With r2SCAN+rVV10, we obtain for C4H8Br4Si [P-421c] a band centre from the valence band top (filled shells, Br 4p) of -1.34 eV. Calculations on K₃Ag₃Nb₂S₈ [C2/c, monoclinic] with r2SCAN+rVV10 yield a band centre from the valence band top (filled shells, S 3p) of -2.39 eV. With r2SCAN+rVV10, we obtain for KInBr3 [P-3] a band centre from the valence band top (filled shells, Br 4p) of -1.56 eV. Calculations on BaYAuTe2Se [Cmcm] with r2SCAN+rVV10 yield a band centre from the valence band top (filled shells, Te 5s) of -11.02 eV, an electrons per atom (filled shells, Te 5p) of 4.9, a band centre from the valence band top (filled shells, Te 5p) of -2.47 eV, an electrons per atom (filled shells, Se 4p) of 4.9 and a band centre from the valence band top (filled shells, Se 4p) of -3.23 eV. Calculations on K₃Ag₂NpCl₉ [P3̄m1, trigonal] with r2SCAN+U yield a band centre from the valence band top (filled shells, Np 5f) of -2.15 eV, an electrons per atom (filled shells, Cl 3p) of 5.5 and a band centre from the valence band top (filled shells, Cl 3p) of -3.05 eV. Calculations on SrGdAuSe₃ [Cmcm, orthorhombic] with r2SCAN+rVV10 yield a band centre from the valence band top (filled shells, Se 4p) of -2.65 eV. Calculations on K₂NaGaSb₂ [Ibam, orthorhombic] with r2SCAN+rVV10 yield a band centre from the valence band top (filled shells, Sb 5s) of -8.36 eV, an electrons per atom (filled shells, Sb 5p) of 4.2 and a band centre from the valence band top (filled shells, Sb 5p) of -1.40 eV. With r2SCAN+rVV10, we obtain for rubidium germanium iodide [Pna2₁, orthorhombic] a band centre from the valence band top (filled shells, I 5p) of -2.20 eV. With r2SCAN+U, we obtain for Cs₃PuCl₇ [Cm, monoclinic] a band centre from the valence band top (filled shells, Cl 3p) of -1.52 eV. With r2SCAN+rVV10, we obtain for gallium germanium telluride [R3̄m, rhombohedral] a band centre from the valence band top (filled shells, Ge 4p) of -3.63 eV, an electrons per atom (filled shells, Te 5s) of 1.7, a band centre from the valence band top (filled shells, Te 5s) of -11.70 eV, an electrons per atom (filled shells, Te 5p) of 4.2 and a band centre from the valence band top (filled shells, Te 5p) of -3.29 eV. With r2SCAN, we obtain for half-Heusler LuNiBi a band centre from the valence band top (filled shells, Bi 6s) of -11.85 eV, an electrons per atom (filled shells, Bi 6p) of 3.7 and a band centre from the valence band top (filled shells, Bi 6p) of -3.62 eV. Calculations on RbSbCl₄ [P2₁/c, monoclinic] with r2SCAN+rVV10 yield a band centre from the valence band top (filled shells, Cl 3p) of -1.71 eV. Calculations on Tl₂HgGe₂Cl₆ [P1̄, triclinic] with r2SCAN+rVV10 yield a band centre from the valence band top (filled shells, Ge 4s) of -6.08 eV, an electrons per atom (filled shells, Ge 4p) of 1.8, an electrons per atom (filled shells, Cl 3p) of 5.4 and a band centre from the valence band top (filled shells, Cl 3p) of -2.92 eV. With r2SCAN+U+rVV10, we obtain for Tl₂MoBr₆ [I4/m, tetragonal] a band centre from the valence band top (filled shells, Br 4p) of -1.92 eV. With r2SCAN+rVV10, we obtain for Tl₂ZnSnBr₆ [R3̄, rhombohedral] a band centre from the valence band top (filled shells, Sn 5s) of -5.10 eV, an electrons per atom (filled shells, Sn 5p) of 1.4, an electrons per atom (filled shells, Br 4p) of 5.4 and a band centre from the valence band top (filled shells, Br 4p) of -2.38 eV. With r2SCAN+rVV10, we obtain for defect chalcopyrite cadmium gallium selenide [I4̄, tetragonal] a band centre from the valence band top (filled shells, Se 4p) of -2.11 eV. With r2SCAN+rVV10, we obtain for Ga₂GeTe₄ [I4̄, tetragonal] a band centre from the valence band top (filled shells, Ge 4p) of -3.67 eV, an electrons per atom (filled shells, Te 5s) of 1.7, a band centre from the valence band top (filled shells, Te 5s) of -11.60 eV, an electrons per atom (filled shells, Te 5p) of 4.2 and a band centre from the valence band top (filled shells, Te 5p) of -3.11 eV. With r2SCAN+rVV10, we obtain for Tl3Sc3US8 [R-3m] a band centre from the valence band top (filled shells, U 5f) of -0.77 eV, an electrons per atom (filled shells, S 3p) of 4.7 and a band centre from the valence band top (filled shells, S 3p) of -3.01 eV. Calculations on Ga₂PoSe₂ [I4₁md, tetragonal] with r2SCAN+rVV10 yield a band centre from the valence band top (filled shells, Se 4p) of -2.94 eV. With r2SCAN+rVV10, we obtain for KNaPaI6 [P-31c] a band centre from the valence band top (filled shells, I 5p) of -2.52 eV. Calculations on Y₂CuScTe₅ [Cmc2₁, orthorhombic] with r2SCAN+rVV10 yield a band centre from the valence band top (filled shells, Te 5s) of -11.53 eV, an electrons per atom (filled shells, Te 5p) of 4.6 and a band centre from the valence band top (filled shells, Te 5p) of -3.15 eV. With r2SCAN+rVV10, we obtain for Y(SH)₂Cl [P2₁/m, monoclinic] a band centre from the valence band top (filled shells, Cl 3p) of -2.84 eV. Calculations on TlAgHgTe₂ [C2/m, monoclinic] with r2SCAN+rVV10 yield a band centre from the valence band top (filled shells, Hg 5d) of -7.22 eV, an electrons per atom (filled shells, Te 5s) of 1.8, a band centre from the valence band top (filled shells, Te 5s) of -11.19 eV, an electrons per atom (filled shells, Te 5p) of 4.6 and a band centre from the valence band top (filled shells, Te 5p) of -2.41 eV. Calculations on GaIrSe₃ [Pnma, orthorhombic] with r2SCAN yield a band centre from the valence band top (filled shells, Se 4p) of -3.30 eV.